DFT results

| crystal | system | method | remark | result |
|---|---|---|---|---|
| amorphous phase of In-Ga-Zn-O with 1:4:1 cation stoichiometry | In atom (neighbours O at 2.11, 2.20, 2.22, 2.25, 2.28 and 2.29 Å; nearest metal Ga at 3.28 Å; 6.25 Å from the defect) at an O vacancy with one H 4.3 Å away (charge 0; as H on metal; the missing O was bonded to 3 Ga; the metals nearest to the vacant site are Ga at 1.7 Å, Zn at 2.0 Å, In at 2.1 Å, Ga at 3.1 Å and Zn at 3.4 Å) | LAK on r2SCAN geometries | not checked against measurements; a learned potential made the glass; the isotropic part lacks core polarization; this form is never the stable one in HSE06 | Fermi contact term for ¹¹⁵In 19.0 MHz; smallest-magnitude eigenvalue of the In-115 hyperfine matrix 18.6 MHz; principal ¹¹⁵In hyperfine coupling constant of intermediate magnitude 19.0 MHz; principal value of A(¹¹⁵In) with the largest magnitude 19.3 MHz |
| amorphous phase of In-Ga-Zn-O with 2:1:2 cation stoichiometry | In atom (neighbours O at 2.03, 2.06, 2.18, 2.19 and 2.58 Å; nearest metal In at 3.18 Å; 2.13 Å from the defect) at an O vacancy with one H 3.6 Å away (charge 0; as H on metal; the missing O was bonded to 1 In, 1 Ga and 1 Zn; the metals nearest to the vacant site are In at 1.9 Å, In at 2.0 Å, In at 2.1 Å, In at 3.3 Å and In at 3.8 Å) | HSE06 on r2SCAN geometries | not checked against measurements; a learned potential made the glass; this method's Ga and In couplings were 30 to 70% too small in two measured radicals; the isotropic part lacks core polarization; this form is never the stable one in HSE06 | Fermi contact term for ¹¹⁵In 187 MHz; smallest-magnitude eigenvalue of the In-115 hyperfine matrix 175 MHz; principal ¹¹⁵In hyperfine coupling constant of intermediate magnitude 178 MHz; principal value of A(¹¹⁵In) with the largest magnitude 208 MHz |
| a-InGaZnO4 (low density, 5.24 g/cc) | In atom (neighbours O at 2.01, 2.07, 2.10 and 2.11 Å; nearest metal Zn at 3.02 Å; 4.81 Å from the defect) at an O vacancy holding one H (charge 0; as H on metal; the missing O was bonded to 2 In and 2 Zn; nearest metals Zn at 1.8 Å, Zn at 2.0 Å, Ga at 3.3 Å, In at 3.3 Å and In at 3.4 Å) | HSE06 on r2SCAN geometries | not checked against measurements; a learned potential made the glass; it may ionize in a larger cell; this method's Ga and In couplings were 30 to 70% too small in two measured radicals; the isotropic part lacks core polarization; this form is never the stable one in HSE06 | Fermi contact term for ¹¹⁵In 45.6 MHz; smallest-magnitude eigenvalue of the In-115 hyperfine matrix 44.9 MHz; principal ¹¹⁵In hyperfine coupling constant of intermediate magnitude 45.1 MHz; principal value of A(¹¹⁵In) with the largest magnitude 46.9 MHz |
| indium gallium oxide (amorphous, 1 In per 5 Ga) | In atom (neighbours O at 2.08, 2.10, 2.10, 2.17 and 2.38 Å; nearest metal Ga at 3.05 Å; 4.98 Å from the defect) at an O vacancy holding one H (charge 0; as H on metal; the missing O was bonded to 1 In and 2 Ga; nearest metals Ga at 1.8 Å, Ga at 2.2 Å, In at 2.2 Å, Ga at 2.9 Å and Ga at 3.3 Å) | r2SCAN meta-GGA | not checked against measurements; a learned potential made the glass; it may ionize in a larger cell; this method's Ga and In couplings were 30 to 70% too small in two measured radicals; the isotropic part lacks core polarization; this form is never the stable one in HSE06 | Fermi contact term for ¹¹⁵In 212 MHz; smallest-magnitude eigenvalue of the In-115 hyperfine matrix 208 MHz; principal ¹¹⁵In hyperfine coupling constant of intermediate magnitude 209 MHz; principal value of A(¹¹⁵In) with the largest magnitude 218 MHz |
| amorphous In-Ga-Zn oxide (In:Ga:Zn = 1:3:6) | In atom (neighbours O at 2.02, 2.13, 2.14, 2.23 and 2.29 Å; nearest metal Zn at 3.00 Å; 4.92 Å from the defect) at an O vacancy with one H 2.4 Å away (charge 0; as H on metal; the missing O was bonded to 1 Ga and 2 Zn; the metals nearest to the vacant site are Zn at 1.6 Å, Ga at 1.8 Å, Ga at 2.7 Å, Zn at 2.9 Å and Zn at 3.4 Å) | r2SCAN meta-GGA | not checked against measurements; a learned potential made the glass; this method's Ga and In couplings were 30 to 70% too small in two measured radicals; the isotropic part lacks core polarization; this form is never the stable one in HSE06 | Fermi contact term for ¹¹⁵In 69.7 MHz; smallest-magnitude eigenvalue of the In-115 hyperfine matrix 67.2 MHz; principal ¹¹⁵In hyperfine coupling constant of intermediate magnitude 67.7 MHz; principal value of A(¹¹⁵In) with the largest magnitude 74.1 MHz |
| amorphous phase of In-Ga-Zn-O with 2:3:1 cation stoichiometry | In atom (neighbours O at 2.11, 2.13, 2.14, 2.18 and 2.23 Å; nearest metal Ga at 2.95 Å; 4.95 Å from the defect) at an O vacancy with one H 2.3 Å away (charge 0; as H on metal; the missing O was bonded to 2 Ga and 1 Zn; the metals nearest to the vacant site are Ga at 1.6 Å, Zn at 2.6 Å, Ga at 2.9 Å, Zn at 3.4 Å and Ga at 3.4 Å) | r2SCAN meta-GGA | not checked against measurements; a learned potential made the glass; this method's Ga and In couplings were 30 to 70% too small in two measured radicals; the isotropic part lacks core polarization; this form is never the stable one in HSE06 | Fermi contact term for ¹¹⁵In 296 MHz; smallest-magnitude eigenvalue of the In-115 hyperfine matrix 291 MHz; principal ¹¹⁵In hyperfine coupling constant of intermediate magnitude 292 MHz; principal value of A(¹¹⁵In) with the largest magnitude 306 MHz |
| amorphous In-Ga-Zn oxide (In:Ga:Zn = 5:1:3) | In atom (neighbours O at 2.07, 2.09, 2.11, 2.20 and 2.23 Å; nearest metal In at 3.21 Å; 5.32 Å from the defect) at an O vacancy holding one H (charge 0; as H on metal; the missing O was bonded to 2 In and 2 Zn; nearest metals Zn at 2.0 Å, In at 2.1 Å, In at 2.1 Å, Zn at 3.2 Å and Zn at 3.5 Å) | LAK on r2SCAN geometries | not checked against measurements; a learned potential made the glass; it may ionize in a larger cell; the isotropic part lacks core polarization; this form is never the stable one in HSE06 | Fermi contact term for ¹¹⁵In 75.5 MHz; smallest-magnitude eigenvalue of the In-115 hyperfine matrix 72.7 MHz; principal ¹¹⁵In hyperfine coupling constant of intermediate magnitude 73.0 MHz; principal value of A(¹¹⁵In) with the largest magnitude 80.7 MHz |
| amorphous phase of In-Ga-Zn-O with 2:1:1 cation stoichiometry | metal with the most spin at an O vacancy holding one H (charge 0; with one electron trapped on metals) | r2SCAN meta-GGA | not checked against measurements; a learned potential made the glass; this method's Ga and In couplings were 30 to 70% too small in two measured radicals; the isotropic part lacks core polarization; such forms are almost never the stable ones; most sites may ionize in a larger cell | Fermi contact hyperfine constant for ¹¹⁵In, mean of 7 cases where the site is In 3488 MHz; minimum isotropic ¹¹⁵In hyperfine coupling constant among 7 sites where that atom is In 1586 MHz; isotropic ¹¹⁵In HFCC (maximum over 7 sites with In as that atom) 7224 MHz; 1σ dispersion of A_iso(¹¹⁵In) among 7 sites where that is In 2110 MHz |
| amorphous In-Ga-Zn oxide (In:Ga:Zn = 4:1:1) | In atom (neighbours O at 2.03, 2.08, 2.08 and 2.08 Å; nearest metal Zn at 3.02 Å; 2.51 Å from the defect) at an O vacancy with one H 4.0 Å away (charge 0; as H on metal; the missing O was bonded to 3 In and 1 Ga; the metals nearest to the vacant site are In at 1.8 Å, In at 1.9 Å, In at 2.5 Å, In at 3.3 Å and In at 3.4 Å) | r2SCAN meta-GGA | not checked against measurements; a learned potential made the glass; it may ionize in a larger cell; this method's Ga and In couplings were 30 to 70% too small in two measured radicals; the isotropic part lacks core polarization; this form is never the stable one in HSE06 | Fermi contact term for ¹¹⁵In 55.4 MHz; smallest-magnitude eigenvalue of the In-115 hyperfine matrix 53.7 MHz; principal ¹¹⁵In hyperfine coupling constant of intermediate magnitude 54.9 MHz; principal value of A(¹¹⁵In) with the largest magnitude 57.6 MHz |
| indium gallium oxide (amorphous, 1 In per 1 Ga) | In atom (neighbours O at 2.06, 2.10, 2.16, 2.22 and 2.29 Å; nearest metal Ga at 2.84 Å; 2.72 Å from the defect) at an O vacancy holding one H (charge 0; as H on metal; the missing O was bonded to 3 In and 1 Ga; nearest metals Ga at 1.7 Å, In at 2.2 Å, In at 2.7 Å, In at 2.8 Å and Ga at 3.5 Å) | HSE06 on r2SCAN geometries | not checked against measurements; a learned potential made the glass; this method's Ga and In couplings were 30 to 70% too small in two measured radicals; the isotropic part lacks core polarization; this form is never the stable one in HSE06 | Fermi contact term for ¹¹⁵In 775 MHz; smallest-magnitude eigenvalue of the In-115 hyperfine matrix 735 MHz; principal ¹¹⁵In hyperfine coupling constant of intermediate magnitude 743 MHz; principal value of A(¹¹⁵In) with the largest magnitude 848 MHz |
| amorphous In-Zn oxide (In:Zn = 2:1) | In atom (neighbours O at 2.01, 2.06 and 2.08 Å; nearest metal In at 2.99 Å; 2.94 Å from the defect) with the most spin in its sphere at an O vacancy holding one H (charge 0; as H on metal; the missing O was bonded to 3 In; nearest metals In at 2.1 Å, In at 2.2 Å, In at 2.8 Å, In at 2.9 Å and In at 3.5 Å) | HSE06 on r2SCAN geometries | not checked against measurements; a learned potential made the glass; the structure isn't a minimum in HSE06; this method's Ga and In couplings were 30 to 70% too small in two measured radicals; the isotropic part lacks core polarization; this form is never the stable one in HSE06 | Fermi contact term for ¹¹⁵In 1932 MHz; smallest-magnitude eigenvalue of the In-115 hyperfine matrix 1848 MHz; principal ¹¹⁵In hyperfine coupling constant of intermediate magnitude 1851 MHz; principal value of A(¹¹⁵In) with the largest magnitude 2097 MHz |
| amorphous phase of In-Ga-Zn-O with 4:2:3 cation stoichiometry | In atom (neighbours O at 2.02, 2.06, 2.14, 2.15 and 2.25 Å; nearest metal In at 3.26 Å; 4.81 Å from the defect) at an O vacancy with one H 3.5 Å away (charge 0; as H on metal; the missing O was bonded to 1 In, 1 Ga and 2 Zn; the metals nearest to the vacant site are In at 1.7 Å, In at 2.2 Å, In at 2.3 Å, Zn at 2.9 Å and Ga at 3.4 Å) | HSE06 on r2SCAN geometries | not checked against measurements; a learned potential made the glass; this method's Ga and In couplings were 30 to 70% too small in two measured radicals; the isotropic part lacks core polarization; this form is never the stable one in HSE06 | Fermi contact term for ¹¹⁵In 72.5 MHz; smallest-magnitude eigenvalue of the In-115 hyperfine matrix 70.2 MHz; principal ¹¹⁵In hyperfine coupling constant of intermediate magnitude 70.5 MHz; principal value of A(¹¹⁵In) with the largest magnitude 76.7 MHz |
| amorphous phase of In-Ga-Zn-O with 1:2:1 cation stoichiometry | In atom (neighbours O at 2.11, 2.19, 2.19, 2.26, 2.29 and 2.35 Å; nearest metal Ga at 3.12 Å; 4.2 Å from the defect) at an O vacancy with one H 3.7 Å away (charge 0; as H on metal; the missing O was bonded to 1 In and 2 Ga; the metals nearest to the vacant site are In at 1.7 Å, Ga at 1.8 Å, In at 2.7 Å, Ga at 2.8 Å and Ga at 3.2 Å) | LAK on r2SCAN geometries | not checked against measurements; a learned potential made the glass; it may ionize in a larger cell; the isotropic part lacks core polarization; this form is never the stable one in HSE06 | Fermi contact term for ¹¹⁵In 133 MHz; smallest-magnitude eigenvalue of the In-115 hyperfine matrix 130 MHz; principal ¹¹⁵In hyperfine coupling constant of intermediate magnitude 130 MHz; principal value of A(¹¹⁵In) with the largest magnitude 138 MHz |